With r2SCAN, we obtain for NbPt5Al4 [Pmmm] a width of hyperbolic range of 0.00 eV and a mean interband ε2 from 800 to 2500 nm of 35.

With r2SCAN, we obtain for SrPtGa4 [Cmcm] a width of hyperbolic range of 0.00 eV and a mean interband ε2 from 800 to 2500 nm of 51.

Calculations on Mg₂Co₅GaB₂ (magnesium cobalt gallium boride) [P4/mbm, No. 127] with r2SCAN yield a width of hyperbolic range of 0.00 eV and a mean interband ε2 from 800 to 2500 nm of 27.

With r2SCAN, we obtain for Sc5In2Si2 [Cmce] a width of hyperbolic range of 0.00 eV and a mean interband ε2 from 800 to 2500 nm of 32.

With r2SCAN+rVV10, we obtain for GaBi intermetallic [C2/m, No. 12] a width of hyperbolic range of 0.00 eV and a mean interband ε2 from 800 to 2500 nm of 39.

Calculations on Au₃SnBi₂ intermetallic [Cmcm, No. 63] with r2SCAN+rVV10 yield a width of hyperbolic range of 0.00 eV and a mean interband ε2 from 800 to 2500 nm of 48.

With r2SCAN, we obtain for Y2Cu3AuAl4 [P-4m2] a width of hyperbolic range of 0.00 eV and a mean interband ε2 from 800 to 2500 nm of 31.

With r2SCAN, we obtain for Al [P-62m, No. 189] a width of hyperbolic range of 0.00 eV and a mean interband ε2 from 800 to 2500 nm of 114.